{"formula": "Si on C's site near the interface of SiO2 on 4H-SiC(1-100)", "case": "2.1 Å into the 4H-SiC from interface 2, at a site bonded to 4 Si", "xc": "r2SCAN", "remark": "one site in one model; a metastable level in HSE06; the same calculation in HSE06 missed its lab check", "transition level above valence band of 4H-SiC (+1/0) [eV]": 0.09}
{"formula": "breakdown of COOH already adsorbed on Al/Ru-terminated RuAl(110) into CO* and OH*", "xc": "harmonic transition-state theory on optB88-vdW//rev-vdW-DF2", "remark": "the same calculation in rev-vdW-DF2 missed its lab check on barriers; the saddle is mainly another motion than the bond's breaking", "log10 of the forward rate constant in s⁻¹ (200 °C)": 8.4, "log10 of the forward rate constant in s⁻¹ (300 °C)": 9.1, "log10 of the forward rate constant in s⁻¹ (400 °C)": 9.6, "log10 of the backward rate constant in s⁻¹ (300 °C, per site at unit coverages)": -4.3}
{"formula": "amorphous In-Zn oxide (In:Zn = 5:1)", "case": "H atom (neighbours In at 1.77 Å (which has 5 O), In at 1.89 Å (5 O); nearest O at 2.64 and 2.66 Å) at interstitial H (charge -1; as H on metal; nearest metals In at 1.8 Å, In at 1.9 Å, In at 3.0 Å, In at 3.5 Å and Zn at 3.6 Å)", "xc": "r2SCAN", "remark": "such values missed their lab check, which had only other elements; a learned potential made the glass; usually not the lowest form at this charge", "quadrupole coupling C_Q of ²H [MHz]": 0.086, "field-gradient asymmetry η": 0.10}
{"formula": "cubic CaF2", "case": "N diffusing interstitially, path: the lowest for long-range travel, charge +1", "xc": "r2SCAN", "remark": "the supercell may bias an open shell's anisotropy; not checked against measurements", "migration barrier at a hydrostatic volume change of -1.5% [eV]": 0.674, "migration barrier at a hydrostatic volume change of +1.5% [eV]": 0.685, "migration barrier at -2% biaxial strain in the (001) plane in the most favourable orientation [eV]": 0.671, "migration barrier at +2% biaxial strain in the (001) plane in the most favourable orientation [eV]": 0.689, "migration barrier at -1% strain under uniaxial stress along [110] in the most favourable orientation [eV]": 0.678, "migration barrier at +1% strain under uniaxial stress along [110] in the most favourable orientation [eV]": 0.681}
{"formula": "aqueous cleavage of the Si-Si bond of SiF-Si at a corner of a ten-atom cage cut from silicon and capped with H, as on a (111) face (a cluster model of silicon) by F⁻", "case": "3 additional explicit water molecules, 1 M etchant, associative mechanism", "xc": "ωB97M-V/SMD//B3LYP-D4", "remark": "this method missed its lab check; no saddle was found, so a constrained structure stands in for it", "electronic energy of the second transition state relative to the separated reactants (Si-Si breaks) [kJ/mol]": -0.8}
{"formula": "AlN(10-10), with one NH2 on each top Al and one H on each top N", "case": "Al atom (bonded to 2 C and Cl, and to N of the surface) of intact adsorbed AlMe2Cl, coverage 1.08 per nm²", "xc": "r2SCAN ΔSCF on r2SCAN+rVV10 geometries", "remark": "not checked against measurements", "core-level Al 2p3/2 binding-energy shift (relative to Al bonded to 2 C and Cl in gaseous AlMe2Cl) [eV]": -3.10, "initial-state part of the Al 2p3/2 shift (relative to Al bonded to 2 C and Cl in gaseous AlMe2Cl) [eV]": -1.80, "final-state (screening) part of the Al 2p3/2 shift (relative to Al bonded to 2 C and Cl in gaseous AlMe2Cl) [eV]": -1.30}
{"formula": "4H-SiC", "case": "Be substitutional on Si (Be_Si), 4H polytype, charge 0, spin 1, on the hexagonal site of Si, about Cs symmetry, nucleus: C with 1 Be at 1.85 Å and 3 Si at 1.86 to 1.88 Å, 3.14 Å from the atom with the most spin", "xc": "r2SCAN on HSE06 geometries", "net spin on the atom (in its Voronoi cell) [electrons]": 0.192}
{"formula": "fluorinated monoclinic HfO2(-111), with 18.3 F per nm²", "case": "surface Hf atom (bonded to 4 F and 4 O; 2.2 Å below the adsorbate-free surface's top heavy atom) beside intact adsorbed XeF2, coverage 0.76 per nm²", "xc": "r2SCAN ΔSCF on r2SCAN+rVV10 geometries", "remark": "its lab check passed, but had no case like this; the surface is metastable, as it has a lower form; a bond of the surface opens; less sure for a transition metal in a compound", "core-level Hf 4f7/2 binding-energy shift (relative to the substrate's own line) [eV]": 0.99, "initial-state part of the Hf 4f7/2 shift (relative to the substrate's own line) [eV]": 0.65, "final-state (screening) part of the Hf 4f7/2 shift (relative to the substrate's own line) [eV]": 0.34}
{"formula": "pristine bixbyite-type Y2O3(111)", "case": "surface Y atom (bonded to 5 O, and to Cl of the adsorbate; 1.1 Å below the adsorbate-free surface's top heavy atom; Y-O 2.17 to 2.31 Å, Y-adsorbate Cl 2.74 Å; one of 4 alike) beside reacted HfCl4 (split into Cl3Hf (on O and Y) and Cl (on Y)), at a coverage of 0.52/nm²", "xc": "r2SCAN ΔSCF on r2SCAN+rVV10 geometries", "remark": "its lab check passed, but had no case like this; other products may be lower; less sure for a transition metal in a compound", "core-level Y 3d5/2 binding-energy shift (relative to the substrate's own line) [eV]": 0.13, "initial-state part of the Y 3d5/2 shift (relative to the substrate's own line) [eV]": 0.07, "final-state (screening) part of the Y 3d5/2 shift (relative to the substrate's own line) [eV]": 0.06}
{"formula": "reaction of SiCl(CH3)3 with HI to form SiClI(CH3)2 and CH4 in the gas phase", "xc": "transition-state theory with Eckart tunneling on CCSD(T)//ωB97X-D3(BJ)", "remark": "the same calculation in ωB97M-V missed its lab check on rates; its basis overbinds saddles with such heavy atoms, so the barrier is probably too low", "log10 of the rate constant in cm³ molecule⁻¹ s⁻¹ (100 °C, high-pressure limit)": -35.6, "log10 of the rate constant in cm³ molecule⁻¹ s⁻¹ (200 °C, high-pressure limit)": -30.9, "log10 of the rate constant in cm³ molecule⁻¹ s⁻¹ (300 °C, high-pressure limit)": -27.8, "log10 of the rate constant in cm³ molecule⁻¹ s⁻¹ (400 °C, high-pressure limit)": -25.6}
{"formula": "BeO", "sg": "P6_3mc, no. 186", "case": "wurtzite-type, sheared along [2-1-10] on (0001) with the remaining stresses relaxed to zero", "xc": "r2SCAN", "strain energy (at 1.4% shear strain) [meV/atom]": 0.6, "strain energy (at 3.5% shear strain) [meV/atom]": 3.8, "strain energy (at 7% shear strain) [meV/atom]": 15.2, "strain energy (at 10.5% shear strain) [meV/atom]": 33.7, "strain energy (at 14% shear strain) [meV/atom]": 58.8, "strain energy (at 17.5% shear strain) [meV/atom]": 89.4}
{"formula": "GaP", "case": "Rh substitutional on Ga (Rh_Ga), ground-state configuration in each charge state", "xc": "DD-r2SCAN", "remark": "the spin is unsure; not checked against measurements", "isotropic principal value of the elastic dipole (positive if it expands the crystal) (charge -1, Fermi level at the valence band top) [eV]": -1.2}
{"formula": "single GaSe-type InS layer on a single ZrSe2 layer in antiparallel orientation and AbC BaaB registry", "case": "anion positions in capital letters, lowest plane first, strained to remove the lattice mismatch", "xc": "rev-vdW-DF2 with spin-orbit coupling", "remark": "not checked against measurements", "valence band maximum relative to the vacuum above (at Γ) [eV]": -5.801, "share of the valence band maximum on layer 1 from the bottom [%]": 100, "share of the valence band maximum on layer 2 from the bottom [%]": 0.00, "conduction band minimum relative to the vacuum above (at M) [eV]": -5.390, "share of the conduction band minimum on layer 1 from the bottom [%]": 99, "share of the conduction band minimum on layer 2 from the bottom [%]": 1}
{"formula": "amorphous In-Zn oxide (In:Zn = 2:1)", "case": "Zn atom (bonded to 4 O; to 5 O without the defect; 3.04 Å from the defect) at an O vacancy with one H 3.7 Å away (charge -1; as H on metal; the missing O was bonded to 1 In and 2 Zn; the metals nearest to the vacant site are Zn at 1.7 Å, In at 1.8 Å, Zn at 1.8 Å, Zn at 3.0 Å and In at 3.4 Å)", "xc": "HSE06 on r2SCAN geometries", "remark": "such values missed their lab check; a learned potential made the glass; it may ionize in a larger cell; metals trap two of the electrons, and in HSE06 such forms are almost never as stable as charge +1", "quadrupole coupling C_Q of ⁶⁷Zn [MHz]": -29.3}
{"formula": "β-Si3N4(0001) with 6.0 NH2 and 6.0 NH per nm²", "case": "band of the Si-N stretch of NH2 bonded to Hf and Si (4 modes per cell) at the reacting site before the step N-HfCl(NH2)2* + NH3 → N-Hf(NH2)3* + HCl (earlier: HfCl4 binds at N-H and loses Cl as HCl, then NH3 replaces the grafted group's Cl with NH2, releasing HCl (twice)), 1.5 nm² cell", "xc": "r2SCAN+rVV10", "remark": "not checked against measurements; less sure, as it couples to atoms that were held", "infrared intensity (per cell, field normal to the surface) [km/mol]": 29}
{"formula": "amorphous In-Ga-Zn-O (In:Ga:Zn = 5:1:3)", "case": "O atom (bonded to 3 In and 1 Zn; 3.19 Å from the defect) at an O vacancy with one H 3.7 Å away (charge +1; as H on metal; the missing O was bonded to 3 In and 1 Zn; the metals nearest to the vacant site are Zn at 1.6 Å, In at 2.1 Å, In at 2.6 Å, Zn at 3.0 Å and In at 3.0 Å)", "xc": "LAK on r2SCAN geometries", "remark": "such values missed their lab check; a learned potential made the glass", "quadrupole coupling C_Q of ¹⁷O [MHz]": 1.76}